r²SCAN run on NbCo4P2 (space group P4_2/mnm, No. 136) finished: G-modulus = 113 GPa, modulus of elasticity in tension = 290 GPa
HSE run on hexagonal antiperovskite Ba3SbN finished: theoretical direct band gap = 1.48 eV, bandgap calculated with spin–orbit coupling (SOC) = 1.34 eV
a learned potential (on structures that it relaxed and DFT didn't) run on BaLaAlTiO6 (space group P4bm, No. 100), ion: H, by: interstitial, directions: 1 finished: MLFF-predicted migration energy Em of H_i along the easiest route = 0.32 eV
HSEsol run on Na20Ag3InGe8Se28 (space group P1, No. 1) finished: ΔHf = -0.83 eV per atom
r²SCAN run on RaCu2ThS4(1 0 0) slab (space group C2/m, No. 12) finished: E_surf = 0.60 J/m2
HSE run on Ag2GeS2 (space group C2/m, No. 12) finished: theoretical direct band gap = 0.60 eV, crystal density = 5.01 g cm⁻³
r²SCAN run on Ni3Sn8 (space group P4/mmm, No. 123) finished: ΔHf = -0.07 eV per atom
r2SCAN+rVV10 run on CsPd2Te3 (space group R-3m) finished: net magnetic moment μ = 0.00 Bohr magnetons per atom